Relaxed structures from a DFT study of La at the coincidence interface of Mo(110) with Al-terminated α-Al2O3(0001)

They can include metastable forms and reference structures, such as a clean host or a free molecule. Learned potentials proposed many of the starting structures, and made any amorphous part.

A periodic cell (LaMo128), relaxed in r2SCAN:
129
Lattice="12.6031 0 0 0 12.6031 0 0 0 12.6031" pbc="T T T"
Mo 0.005 0.015 0.001
Mo 3.139 0.017 0.003
Mo 6.277 3.027 0.004
Mo 9.484 3.058 0.001
Mo -0.001 3.166 0
Mo 3.155 3.168 0.003
La 7.81 5.512 -0.001
Mo 0.066 6.313 0
Mo 3.081 6.311 0.003
Mo 9.892 6.628 0.002
Mo 5.8 6.712 0.006
Mo 0.02 9.493 0.002
Mo 3.116 9.498 0.002
Mo 6.284 9.539 0.003
Mo 9.463 9.526 0.002
Mo 6.292 12.591 0.003
Mo 9.456 12.595 0.001
Mo 7.878 1.491 1.592
Mo 1.573 1.585 1.576
Mo 4.704 1.552 1.584
Mo 11.045 1.554 1.579
Mo 1.573 4.724 1.583
Mo 4.732 4.703 1.603
Mo 11.026 4.702 1.605
Mo 1.567 7.897 1.594
Mo 7.876 7.983 1.606
Mo 1.57 11.049 1.578
Mo 7.876 11.034 1.584
Mo 11.037 11.047 1.587
Mo 4.709 11.051 1.59
Mo 4.614 7.997 1.692
Mo 11.111 7.972 1.653
Mo 7.877 4.357 2.046
Mo 6.269 6.324 3.148
Mo 0.006 0.007 3.156
Mo 3.139 0.008 3.158
Mo 6.21 3.041 3.249
Mo 9.546 3.04 3.248
Mo 0.011 3.149 3.154
Mo 3.139 3.148 3.157
Mo 0.009 6.301 3.162
Mo 3.131 6.3 3.166
Mo 9.474 6.317 3.151
Mo 0.01 9.479 3.18
Mo 3.124 9.485 3.188
Mo 6.294 9.475 3.176
Mo 9.454 9.468 3.17
Mo 6.288 12.579 3.166
Mo 9.461 12.577 3.164
Mo 4.692 1.543 4.746
Mo 11.056 1.543 4.744
Mo 1.571 1.572 4.728
Mo 1.571 4.722 4.731
Mo 4.713 4.723 4.742
Mo 11.035 4.723 4.741
Mo 1.568 7.87 4.74
Mo 4.718 7.876 4.744
Mo 7.873 7.858 4.725
Mo 11.027 7.876 4.736
Mo 1.568 11.027 4.73
Mo 4.717 11.018 4.739
Mo 7.874 11.008 4.736
Mo 11.027 11.016 4.736
Mo 7.873 1.527 4.755
Mo 7.874 4.712 4.797
Mo 6.282 3.126 6.305
Mo 9.466 3.125 6.302
Mo 0.008 3.154 6.302
Mo 3.137 3.154 6.304
Mo 3.143 6.302 6.304
Mo 6.291 6.299 6.305
Mo 9.453 6.298 6.303
Mo 12.601 6.301 6.303
Mo 6.299 9.44 6.304
Mo 9.447 9.438 6.303
Mo 12.597 9.45 6.303
Mo 3.145 9.453 6.304
Mo 3.145 12.602 6.304
Mo 6.296 12.578 6.304
Mo 9.45 12.577 6.303
Mo 12.601 12.599 6.304
Mo 7.872 4.71 7.812
Mo 4.691 1.543 7.862
Mo 7.873 1.526 7.852
Mo 11.055 1.541 7.86
Mo 1.572 1.571 7.879
Mo 1.572 4.721 7.877
Mo 4.711 4.724 7.866
Mo 11.035 4.722 7.862
Mo 1.569 7.869 7.868
Mo 4.718 7.877 7.865
Mo 7.871 7.857 7.881
Mo 11.025 7.874 7.869
Mo 1.569 11.026 7.877
Mo 4.716 11.017 7.869
Mo 7.873 11.007 7.871
Mo 11.026 11.016 7.87
Mo 6.205 3.038 9.359
Mo 9.546 3.04 9.356
Mo 0.009 3.147 9.449
Mo 0.008 6.301 9.444
Mo 3.129 6.298 9.443
Mo 0.008 9.477 9.426
Mo 3.124 9.483 9.42
Mo 6.292 9.474 9.434
Mo 9.452 9.467 9.436
Mo 6.285 12.578 9.443
Mo 9.459 12.577 9.441
Mo 0.004 0.006 9.451
Mo 3.136 0.006 9.45
Mo 3.138 3.147 9.452
Mo 6.267 6.324 9.463
Mo 9.474 6.318 9.454
Mo 7.875 4.353 10.559
Mo 4.615 7.996 10.919
Mo 7.876 1.49 11.015
Mo 1.571 1.584 11.031
Mo 4.703 1.552 11.025
Mo 11.044 1.552 11.027
Mo 1.573 4.724 11.023
Mo 4.731 4.702 11.007
Mo 11.025 4.701 10.999
Mo 1.567 7.898 11.013
Mo 7.876 7.979 11.001
Mo 11.11 7.97 10.951
Mo 1.57 11.049 11.029
Mo 7.874 11.032 11.023
Mo 11.036 11.044 11.019
Mo 4.709 11.051 11.018

A periodic cell (Al32LaMo69O48), relaxed in r2SCAN with the first 27 atoms held:
150
Lattice="6.3667 5.1451 0 -5.4572 7.7176 0 0.1768 0.0924 24.0714" pbc="T T T"
O 5.239 6.445 20.442
O 1.099 3.025 20.467
O 3.167 4.872 20.519
O 0.704 5.77 20.513
O -1.648 6.896 20.548
O 0.429 8.667 20.546
O -2.083 9.647 20.523
O 0.149 11.355 20.457
O -1.373 4.248 20.568
O 2.981 7.551 20.59
O -4.165 8.044 20.561
O 2.474 10.257 20.609
Al -0.515 2.808 21.089
Al 4.003 3.462 21.083
Al -3.272 6.664 21.111
Al 1.34 7.282 21.09
Mo -1.256 5.036 23.339
Mo 3.264 7.663 23.337
Mo 2.335 2.534 23.378
Mo 1.412 5.126 23.393
Mo -4.881 7.73 23.399
Mo 2.358 10.253 23.37
Mo 4.191 5.142 23.454
Mo -2.11 7.685 23.47
Mo -0.348 10.283 23.501
Mo 0.545 7.733 23.584
Mo -0.367 2.527 23.663
Mo 1.316 1.159 1.502
Mo 3.092 3.742 1.47
Mo -2.37 3.757 1.478
Mo 0.398 3.775 1.532
Mo -3.241 6.316 1.468
Mo -0.536 6.303 1.518
Mo 2.204 6.329 1.485
Mo -1.45 8.914 1.532
Mo 1.319 8.898 1.525
Mo 0.402 11.468 1.477
Mo 4.9 6.295 1.556
Mo -0.52 2.47 3.724
Mo 2.202 2.462 3.732
Mo -1.43 5.042 3.727
Mo 1.304 5.036 3.72
Mo 4.024 5.032 3.718
Mo -5.06 7.608 3.725
Mo -2.342 7.61 3.725
Mo 0.396 7.607 3.726
Mo 3.118 7.619 3.735
Mo -0.527 10.185 3.723
Mo 2.212 10.188 3.717
Mo 1.296 1.189 5.941
Mo -2.324 3.75 5.939
Mo 0.404 3.756 5.949
Mo 3.128 3.766 5.945
Mo -3.237 6.33 5.94
Mo -0.517 6.333 5.933
Mo 2.209 6.333 5.939
Mo 4.936 6.322 5.938
Mo -1.424 8.904 5.938
Mo 1.304 8.909 5.946
Mo 0.393 11.471 5.929
Mo -1.385 5.046 8.149
Mo 4.021 5.051 8.128
Mo -5.104 7.632 8.137
Mo -0.54 10.199 8.139
Mo 2.239 10.193 8.114
Mo -0.512 2.472 8.179
Mo 2.244 2.474 8.175
Mo 1.326 5.056 8.155
Mo -2.341 7.625 8.172
Mo 0.418 7.643 8.155
Mo 3.166 7.599 8.155
Mo -3.174 6.358 10.234
Mo 1.304 8.852 10.193
Mo 0.375 11.496 10.184
Mo 0.535 3.8 10.348
Mo 2.263 6.312 10.348
Mo 1.225 1.111 10.355
Mo 3.145 3.716 10.448
Mo -2.294 3.828 10.392
Mo -0.468 6.38 10.375
Mo 4.905 6.344 10.474
Mo -1.403 8.942 10.486
Mo -1.285 5.113 12.325
Mo 2.177 1.981 12.376
Mo -0.433 2.732 12.372
La 1.812 10.257 12.625
Al 3.061 7.358 12.812
Al 1.685 4.603 13.142
Al 6.018 5.375 13.223
Al -0.918 8.44 13.319
O 1.949 8.437 13.781
O 0.488 1.693 14.003
O 0.018 4.349 13.961
O -2.351 5.602 13.975
O 2.332 6.054 13.96
O 4.444 7.578 13.952
O -2.589 8.431 14.024
O 1.628 11.932 13.991
O 2.519 3.254 14.062
O 4.592 4.997 14.118
O -0.245 6.984 14.052
O -0.217 9.939 14.164
Al 4.095 3.509 14.943
Al -3.229 6.878 14.925
Al 1.289 7.251 14.965
Al -0.558 2.888 15.078
Al -0.871 5.656 15.266
Al 3.784 6.175 15.311
Al 1.959 1.826 15.352
Al 0.903 10.073 15.651
O 0.898 3.058 16.222
O -1.385 4.085 16.151
O 3.196 4.663 16.197
O 0.734 5.921 16.165
O 5.309 6.637 16.219
O -1.85 6.916 16.218
O 2.74 7.496 16.179
O -4.059 7.964 16.186
O 0.48 8.456 16.238
O -1.928 9.842 16.21
O 2.544 10.451 16.151
O 0.004 11.441 16.282
Al 1.607 4.583 17.071
Al 6.177 5.26 17.095
Al -1.144 8.419 17.123
Al 3.422 9.057 17.06
Al -0.442 2.839 17.643
Al 4.08 3.495 17.596
Al -3.184 6.691 17.59
Al 1.355 7.318 17.59
O 0.416 1.427 18.36
O 2.471 3.368 18.373
O 0.209 4.392 18.36
O 4.764 5.037 18.353
O -2.351 5.295 18.392
O 2.22 5.947 18.374
O -0.266 7.206 18.396
O 4.292 7.892 18.383
O -2.522 8.228 18.389
O 2.036 8.868 18.378
O -0.512 9.779 18.367
O 1.578 11.716 18.381
Al 1.91 1.761 19.416
Al -0.797 5.642 19.423
Al 3.759 6.282 19.401
Al 1.002 10.105 19.433
Al 1.648 4.522 19.643
Al 6.163 5.147 19.655
Al -1.103 8.383 19.695
Al 3.471 9.05 19.684

A periodic cell (Al32LaMo69O48), relaxed in r2SCAN with the first 27 atoms held:
150
Lattice="6.3667 5.1451 0 -5.4572 7.7176 0 0.1768 0.0924 24.0714" pbc="T T T"
O 5.239 6.445 20.442
O 1.099 3.025 20.467
O 3.167 4.872 20.519
O 0.704 5.77 20.513
O -1.648 6.896 20.548
O 0.429 8.667 20.546
O -2.083 9.647 20.523
O 0.149 11.355 20.457
O -1.373 4.248 20.568
O 2.981 7.551 20.59
O -4.165 8.044 20.561
O 2.474 10.257 20.609
Al -0.515 2.808 21.089
Al 4.003 3.462 21.083
Al -3.272 6.664 21.111
Al 1.34 7.282 21.09
Mo -1.256 5.036 23.339
Mo 3.264 7.663 23.337
Mo 2.335 2.534 23.378
Mo 1.412 5.126 23.393
Mo -4.881 7.73 23.399
Mo 2.358 10.253 23.37
Mo 4.191 5.142 23.454
Mo -2.11 7.685 23.47
Mo -0.348 10.283 23.501
Mo 0.545 7.733 23.584
Mo -0.367 2.527 23.663
Mo 1.278 1.117 1.505
Mo -2.408 3.719 1.486
Mo 0.362 3.736 1.536
Mo 3.054 3.705 1.472
Mo -3.28 6.28 1.463
Mo -0.572 6.263 1.513
Mo 2.166 6.289 1.489
Mo 4.862 6.255 1.55
Mo -1.487 8.875 1.529
Mo 1.283 8.859 1.531
Mo 0.365 11.427 1.486
Mo -0.588 2.404 3.727
Mo 2.14 2.399 3.732
Mo -1.504 4.969 3.715
Mo 1.238 4.972 3.727
Mo 3.963 4.969 3.724
Mo -5.131 7.544 3.73
Mo -2.409 7.54 3.732
Mo 0.321 7.546 3.73
Mo 3.052 7.546 3.733
Mo -0.595 10.122 3.724
Mo 2.138 10.118 3.73
Mo 1.187 1.09 5.936
Mo 0.299 3.647 5.938
Mo -3.351 6.237 5.935
Mo -0.611 6.223 5.928
Mo 2.111 6.221 5.941
Mo -1.541 8.805 5.949
Mo 1.2 8.803 5.94
Mo -2.442 3.643 5.95
Mo 3.034 3.661 5.951
Mo 4.826 6.218 5.955
Mo 0.294 11.369 5.951
Mo -1.563 4.892 8.085
Mo 1.226 4.914 8.143
Mo -2.489 7.507 8.102
Mo 0.282 7.509 8.115
Mo -0.636 2.332 8.174
Mo 2.101 2.349 8.179
Mo 3.907 4.921 8.161
Mo 3.001 7.481 8.213
Mo -0.658 10.068 8.187
Mo 2.052 10.061 8.161
Mo 1.144 12.637 8.169
Mo -0.646 6.196 10.055
Mo 0.287 3.618 10.323
Mo -3.44 6.124 10.284
Mo 1.121 0.934 10.37
Mo 2.091 6.145 10.36
Mo 1.091 8.707 10.432
Mo -1.606 8.77 10.41
Mo 3.842 8.772 10.398
Mo 0.199 11.312 10.413
Mo 2.963 3.589 10.461
Mo 4.784 6.179 10.48
Mo -0.537 2.492 12.311
Mo 1.822 10.185 12.304
Mo 1.998 1.942 12.384
La -1.199 5.77 12.47
Al 3.002 7.746 12.869
Al 1.812 4.652 13.218
Al 6.125 5.128 13.187
Al -0.925 8.685 13.286
O 2.337 6.28 13.882
O 4.459 7.707 13.947
O 0.491 1.614 13.991
O 2.566 3.241 14.037
O 0.149 4.383 13.955
O -0.188 7.228 14.033
O -2.603 8.396 13.995
O 1.971 8.854 13.962
O 1.711 11.606 13.952
O 4.626 5.052 14.076
O -0.281 10.087 14.073
O -2.194 5.555 14.292
Al -0.481 2.951 15.035
Al 4.127 3.567 14.954
Al -3.198 6.845 14.976
Al 1.31 7.427 14.987
Al 3.831 6.264 15.26
Al 1.079 10.159 15.335
Al 1.994 1.827 15.351
Al -0.829 5.687 15.478
O 3.218 4.735 16.138
O -4.055 7.973 16.146
O 0.956 3.084 16.201
O -1.302 4.078 16.232
O 0.794 6.004 16.166
O 5.347 6.677 16.188
O 2.781 7.564 16.17
O 0.533 8.587 16.218
O -1.91 9.882 16.206
O 2.599 10.527 16.239
O 0.062 11.444 16.229
O -1.796 7 16.284
Al 1.663 4.614 17.069
Al 6.187 5.268 17.064
Al -1.081 8.496 17.116
Al 3.442 9.101 17.078
Al -0.433 2.86 17.612
Al 4.132 3.499 17.574
Al -3.166 6.712 17.612
Al 1.385 7.369 17.591
O 0.427 1.447 18.343
O 4.778 5.05 18.33
O 2.508 3.402 18.357
O 0.241 4.413 18.351
O -2.322 5.316 18.412
O 2.24 5.976 18.365
O -0.233 7.237 18.398
O 4.31 7.903 18.393
O -2.508 8.26 18.393
O 2.061 8.89 18.399
O -0.498 9.801 18.382
O 1.591 11.742 18.398
Al 1.917 1.768 19.403
Al -0.783 5.65 19.422
Al 3.769 6.293 19.388
Al 1.013 10.117 19.426
Al 1.655 4.525 19.636
Al 6.169 5.151 19.643
Al -1.101 8.388 19.69
Al 3.478 9.052 19.688

A periodic cell (Al32LaMo69O48), relaxed in r2SCAN with the first 27 atoms held:
150
Lattice="6.3667 5.1451 0 -5.4572 7.7176 0 0.1768 0.0924 24.0714" pbc="T T T"
O 5.239 6.445 20.442
O 1.099 3.025 20.467
O 3.167 4.872 20.519
O 0.704 5.77 20.513
O -1.648 6.896 20.548
O 0.429 8.667 20.546
O -2.083 9.647 20.523
O 0.149 11.355 20.457
O -1.373 4.248 20.568
O 2.981 7.551 20.59
O -4.165 8.044 20.561
O 2.474 10.257 20.609
Al -0.515 2.808 21.089
Al 4.003 3.462 21.083
Al -3.272 6.664 21.111
Al 1.34 7.282 21.09
Mo -1.256 5.036 23.339
Mo 3.264 7.663 23.337
Mo 2.335 2.534 23.378
Mo 1.412 5.126 23.393
Mo -4.881 7.73 23.399
Mo 2.358 10.253 23.37
Mo 4.191 5.142 23.454
Mo -2.11 7.685 23.47
Mo -0.348 10.283 23.501
Mo 0.545 7.733 23.584
Mo -0.367 2.527 23.663
Mo 1.295 1.142 1.51
Mo -2.389 3.74 1.492
Mo 3.072 3.724 1.48
Mo 0.379 3.759 1.539
Mo -3.262 6.303 1.472
Mo -0.555 6.286 1.523
Mo 2.184 6.313 1.496
Mo -1.467 8.895 1.538
Mo 1.3 8.883 1.536
Mo 0.382 11.45 1.49
Mo 4.88 6.275 1.563
Mo -0.554 2.436 3.74
Mo 2.177 2.435 3.742
Mo -1.473 5.008 3.728
Mo 1.267 5.009 3.737
Mo 3.992 5.005 3.736
Mo -5.096 7.575 3.747
Mo -2.379 7.578 3.743
Mo 3.077 7.59 3.75
Mo -0.56 10.162 3.744
Mo 2.171 10.158 3.739
Mo 0.351 7.584 3.75
Mo 4.874 6.276 5.95
Mo 1.247 1.129 5.953
Mo -2.399 3.717 5.958
Mo 0.342 3.716 5.951
Mo 3.077 3.716 5.976
Mo -3.29 6.282 5.967
Mo -0.563 6.302 5.956
Mo 2.159 6.286 5.957
Mo -1.482 8.862 5.982
Mo 1.233 8.869 5.977
Mo 0.344 11.416 5.968
Mo -0.572 2.421 8.117
Mo 2.166 2.413 8.156
Mo -1.474 4.986 8.162
Mo 1.234 5.034 8.162
Mo 3.975 4.957 8.178
Mo -5.172 7.523 8.176
Mo -2.395 7.544 8.172
Mo 0.337 7.581 8.176
Mo 3.027 7.579 8.15
Mo 2.116 10.143 8.229
Mo -0.571 10.133 8.268
Mo 1.184 1.034 10.238
Mo -2.381 3.68 10.333
Mo 4.795 6.38 10.304
Mo 2.891 3.626 10.393
Mo 0.395 3.669 10.358
Mo 2.124 6.247 10.385
Mo -3.238 6.309 10.399
Mo -0.553 6.269 10.398
Mo -1.465 8.825 10.419
Mo 1.309 8.797 10.5
La -0.009 11.546 11.846
Mo 2.058 1.896 12.315
Mo -0.562 2.326 12.263
Mo -1.371 4.893 12.351
Mo 2.535 10.213 12.439
Al 2.941 7.636 12.796
Al 1.65 4.664 13.073
Al -0.928 8.462 13.202
O 2.296 6.213 13.898
O 4.407 7.604 13.933
O 0.48 1.649 14.029
O 2.468 3.291 14.011
O 0.044 4.444 13.987
O 4.622 4.979 14.001
O -2.618 8.402 13.989
O 1.929 8.81 14.01
O -0.386 10.015 14.003
O 1.67 11.59 13.997
O -2.239 5.574 14.065
O -0.217 7.094 14.057
Al 6.199 5.237 14.747
Al 4.041 3.498 14.909
Al -3.131 6.83 14.904
Al -0.54 2.971 14.992
Al 1.272 7.39 14.977
Al -0.79 5.703 15.241
Al 3.702 6.231 15.198
Al 1.102 10.076 15.214
Al 1.98 1.893 15.269
O 5.345 6.463 16.026
O -4.182 7.986 15.997
O 3.204 4.692 16.137
O 0.113 11.523 16.086
O 0.895 3.074 16.203
O -1.344 4.058 16.182
O 0.763 5.991 16.175
O -1.833 6.971 16.226
O 2.762 7.524 16.177
O 0.506 8.581 16.199
O -1.934 9.89 16.188
O 2.603 10.509 16.207
Al 1.63 4.628 17.063
Al -1.096 8.477 17.091
Al 3.426 9.072 17.051
Al 6.197 5.253 17.237
Al -0.416 2.933 17.636
Al 4.077 3.501 17.562
Al -3.128 6.633 17.602
Al 1.365 7.356 17.581
O 0.41 1.471 18.322
O 2.475 3.394 18.349
O 4.769 5.02 18.343
O -2.534 8.245 18.345
O -0.504 9.823 18.343
O 0.235 4.44 18.359
O -2.312 5.28 18.413
O 2.238 5.971 18.36
O -0.257 7.245 18.385
O 4.32 7.876 18.354
O 2.058 8.88 18.387
O 1.605 11.761 18.375
Al 1.912 1.765 19.414
Al -0.787 5.651 19.447
Al 3.755 6.292 19.406
Al 1.003 10.092 19.443
Al 1.654 4.527 19.648
Al 6.158 5.138 19.717
Al -1.107 8.384 19.691
Al 3.476 9.049 19.691

A periodic cell (Al32LaMo69O48), relaxed in r2SCAN with the first 27 atoms held:
150
Lattice="6.3667 5.1451 0 -5.4572 7.7176 0 0.1768 0.0924 24.0714" pbc="T T T"
O 5.239 6.445 20.442
O 1.099 3.025 20.467
O 3.167 4.872 20.519
O 0.704 5.77 20.513
O -1.648 6.896 20.548
O 0.429 8.667 20.546
O -2.083 9.647 20.523
O 0.149 11.355 20.457
O -1.373 4.248 20.568
O 2.981 7.551 20.59
O -4.165 8.044 20.561
O 2.474 10.257 20.609
Al -0.515 2.808 21.089
Al 4.003 3.462 21.083
Al -3.272 6.664 21.111
Al 1.34 7.282 21.09
Mo -1.256 5.036 23.339
Mo 3.264 7.663 23.337
Mo 2.335 2.534 23.378
Mo 1.412 5.126 23.393
Mo -4.881 7.73 23.399
Mo 2.358 10.253 23.37
Mo 4.191 5.142 23.454
Mo -2.11 7.685 23.47
Mo -0.348 10.283 23.501
Mo 0.545 7.733 23.584
Mo -0.367 2.527 23.663
Mo 1.317 1.167 1.518
Mo -2.368 3.771 1.496
Mo 0.398 3.784 1.539
Mo 3.093 3.751 1.485
Mo -3.241 6.328 1.477
Mo -0.534 6.315 1.532
Mo 2.205 6.339 1.5
Mo -1.449 8.924 1.544
Mo 1.321 8.905 1.535
Mo 0.401 11.472 1.493
Mo 4.901 6.305 1.57
Mo -0.518 2.491 3.749
Mo -1.433 5.057 3.741
Mo 1.307 5.057 3.747
Mo 4.03 5.056 3.742
Mo -0.518 10.207 3.748
Mo 2.21 2.487 3.758
Mo -5.055 7.63 3.753
Mo -2.34 7.629 3.763
Mo 0.387 7.628 3.753
Mo 3.114 7.64 3.76
Mo 2.208 10.207 3.754
Mo 1.299 1.212 5.971
Mo -2.329 3.795 5.976
Mo 0.396 3.79 5.98
Mo 3.137 3.79 5.984
Mo -3.236 6.364 5.982
Mo -0.508 6.364 5.981
Mo 2.216 6.366 5.964
Mo 4.94 6.356 5.975
Mo -1.428 8.928 5.987
Mo 1.312 8.948 5.989
Mo 0.394 11.508 5.976
Mo -0.514 2.521 8.163
Mo 2.266 2.521 8.201
Mo -1.441 5.101 8.211
Mo 1.346 5.09 8.195
Mo 4.027 5.103 8.177
Mo -5.036 7.662 8.177
Mo -2.345 7.672 8.229
Mo 0.405 7.661 8.159
Mo 3.142 7.657 8.182
Mo -0.498 10.222 8.207
Mo 2.213 10.25 8.221
Mo 1.152 1.247 10.345
Mo -0.411 6.513 10.29
Mo 0.314 11.594 10.337
Mo -2.225 3.746 10.381
Mo 0.494 3.839 10.352
Mo 1.462 8.863 10.388
Mo 3.157 3.777 10.495
Mo 2.224 6.295 10.482
Mo 4.869 6.402 10.467
Mo -1.36 9.049 10.553
La -3.285 6.387 11.678
Mo 0.499 10.114 12.283
Mo 2.09 2.045 12.365
Mo -0.445 2.823 12.406
Mo -0.65 5.421 12.398
Al 2.958 7.918 12.909
Al 1.826 4.696 13.197
Al 5.996 5.229 13.152
Al -1.049 8.342 13.329
O 1.587 11.583 13.789
O -2.194 5.621 13.884
O 2.365 6.28 13.923
O 4.423 7.725 13.949
O -2.714 8.302 13.947
O 1.784 8.834 13.941
O 0.436 1.605 13.966
O -0.179 6.958 13.994
O 2.498 3.242 14.082
O 0.143 4.322 14.058
O 4.559 4.997 14.096
O -0.467 9.886 14.149
Al -3.278 6.707 14.886
Al 4.052 3.514 14.989
Al 1.29 7.344 14.987
Al -0.548 2.879 15.089
Al 1.924 1.76 15.342
Al -0.851 5.636 15.296
Al 3.772 6.22 15.262
Al 1.018 10.035 15.306
O -4.109 7.884 16.098
O 2.58 10.458 16.111
O 0.9 3.019 16.231
O -1.366 4.081 16.173
O 3.189 4.687 16.174
O 0.754 5.947 16.159
O 5.295 6.621 16.194
O -1.844 6.919 16.181
O 2.745 7.537 16.177
O 0.47 8.501 16.2
O -1.985 9.815 16.212
O 0.027 11.36 16.203
Al 6.151 5.201 17.05
Al 1.613 4.581 17.067
Al -1.131 8.427 17.097
Al 3.424 9.072 17.063
Al -0.439 2.823 17.645
Al 4.095 3.458 17.586
Al -3.187 6.685 17.562
Al 1.358 7.335 17.585
O 0.416 1.401 18.341
O 4.765 5.012 18.328
O 2.478 3.371 18.366
O 0.215 4.387 18.355
O -2.348 5.297 18.383
O 2.222 5.954 18.368
O -0.264 7.206 18.384
O 4.296 7.886 18.386
O -2.529 8.219 18.368
O 2.04 8.874 18.378
O -0.52 9.764 18.373
O 1.576 11.703 18.364
Al 1.91 1.756 19.407
Al -0.796 5.642 19.417
Al 3.759 6.28 19.394
Al 1.003 10.106 19.421
Al 1.65 4.522 19.639
Al 6.168 5.145 19.636
Al -1.104 8.383 19.684
Al 3.471 9.049 19.684

A periodic cell (Al32Mo70O48), relaxed in r2SCAN with the first 27 atoms held:
150
Lattice="6.3667 5.1451 0 -5.4572 7.7176 0 0.1768 0.0924 24.0714" pbc="T T T"
O 5.239 6.445 20.442
O 1.099 3.025 20.467
O 3.167 4.872 20.519
O 0.704 5.77 20.513
O -1.648 6.896 20.548
O 0.429 8.667 20.546
O -2.083 9.647 20.523
O 0.149 11.355 20.457
O -1.373 4.248 20.568
O 2.981 7.551 20.59
O -4.165 8.044 20.561
O 2.474 10.257 20.609
Al -0.515 2.808 21.089
Al 4.003 3.462 21.083
Al -3.272 6.664 21.111
Al 1.34 7.282 21.09
Mo -1.256 5.036 23.339
Mo 3.264 7.663 23.337
Mo 2.335 2.534 23.378
Mo 1.412 5.126 23.393
Mo -4.881 7.73 23.399
Mo 2.358 10.253 23.37
Mo 4.191 5.142 23.454
Mo -2.11 7.685 23.47
Mo -0.348 10.283 23.501
Mo 0.545 7.733 23.584
Mo -0.367 2.527 23.663
Mo 1.309 1.157 1.518
Mo 3.085 3.741 1.488
Mo -2.375 3.758 1.5
Mo 0.389 3.772 1.545
Mo -3.249 6.315 1.48
Mo -0.542 6.302 1.532
Mo 2.198 6.326 1.504
Mo -1.456 8.912 1.546
Mo 1.314 8.896 1.54
Mo 0.394 11.465 1.493
Mo 4.895 6.295 1.57
Mo 4.015 5.033 3.75
Mo 2.194 10.184 3.749
Mo -0.531 2.468 3.757
Mo 2.193 2.466 3.76
Mo -1.448 5.035 3.752
Mo 1.288 5.035 3.755
Mo -5.072 7.607 3.759
Mo -2.353 7.607 3.761
Mo 0.38 7.604 3.762
Mo 3.104 7.615 3.766
Mo -0.537 10.185 3.756
Mo 1.277 1.182 5.987
Mo -2.351 3.759 5.99
Mo 0.379 3.756 5.993
Mo 3.113 3.759 5.994
Mo -3.25 6.325 5.987
Mo -0.531 6.335 5.995
Mo 2.199 6.327 5.981
Mo 4.913 6.321 5.979
Mo -1.448 8.9 5.984
Mo 1.283 8.9 5.992
Mo 0.378 11.466 5.977
Mo -0.544 2.482 8.219
Mo 2.24 2.477 8.223
Mo -1.441 5.047 8.235
Mo 4.024 5.029 8.19
Mo 1.306 5.053 8.219
Mo -5.1 7.632 8.169
Mo -2.361 7.616 8.234
Mo 0.366 7.605 8.171
Mo 3.121 7.604 8.201
Mo -0.535 10.17 8.21
Mo 2.184 10.217 8.218
Mo 1.218 1.122 10.352
Mo 0.479 3.787 10.393
Mo -3.275 6.345 10.429
Mo -0.529 6.343 10.431
Mo 2.233 6.28 10.397
Mo 1.314 8.774 10.354
Mo 0.413 11.534 10.411
Mo 3.121 3.722 10.507
Mo -2.398 3.823 10.486
Mo 4.883 6.373 10.47
Mo -1.356 8.959 10.557
Mo 2.109 1.988 12.386
Mo -0.492 2.629 12.372
Mo -1.355 5.047 12.403
Mo 0.867 10.156 12.369
Al 2.948 7.849 12.898
Al 1.683 4.698 13.167
Al 6.071 5.113 13.153
Al -1.033 8.348 13.287
O 0.446 1.581 13.947
O 2.312 6.269 13.853
O 1.836 8.828 13.945
O 1.593 11.52 13.942
O 2.465 3.277 14.033
O 0.051 4.36 13.971
O -2.239 5.57 14.049
O 4.411 7.672 13.962
O -2.685 8.354 13.99
O -0.42 9.932 14.04
O 4.587 5.008 14.07
O -0.221 7.013 14.051
Al 4.054 3.528 14.937
Al -3.266 6.757 14.895
Al 1.269 7.366 14.976
Al -0.547 2.902 15.071
Al 3.785 6.222 15.232
Al 1.936 1.769 15.344
Al -0.837 5.681 15.3
Al 1.042 10.097 15.318
O 3.187 4.699 16.14
O -4.104 7.912 16.112
O 0.909 3.042 16.198
O -1.348 4.087 16.183
O 0.764 5.96 16.159
O 5.304 6.636 16.185
O -1.841 6.942 16.212
O 2.747 7.535 16.156
O 0.484 8.542 16.198
O -1.962 9.84 16.18
O 2.583 10.479 16.179
O 0.015 11.382 16.203
Al 6.152 5.22 17.046
Al 1.624 4.593 17.056
Al -1.123 8.444 17.087
Al 3.427 9.078 17.056
Al -0.444 2.837 17.624
Al 4.103 3.47 17.562
Al -3.184 6.681 17.564
Al 1.363 7.342 17.575
O 0.415 1.419 18.337
O 4.764 5.022 18.323
O 2.484 3.378 18.352
O 0.223 4.392 18.351
O -2.341 5.3 18.399
O 2.226 5.958 18.364
O -0.255 7.215 18.384
O 4.296 7.889 18.383
O -2.526 8.232 18.369
O 2.045 8.873 18.383
O -0.521 9.775 18.37
O 1.576 11.715 18.373
Al 1.912 1.76 19.397
Al -0.793 5.645 19.412
Al 3.762 6.284 19.385
Al 1.004 10.11 19.413
Al 1.651 4.523 19.631
Al 6.168 5.147 19.632
Al -1.103 8.385 19.676
Al 3.473 9.051 19.679
